Simulation summary

1. Hf₄CN₃ (Pm-3m): DFT (r2SCAN) (remark: doubtful: it includes the strain energy of another functional's geometry) formation energy referenced to the Fm-3m phases of HfN and HfC -52.20 meV/atom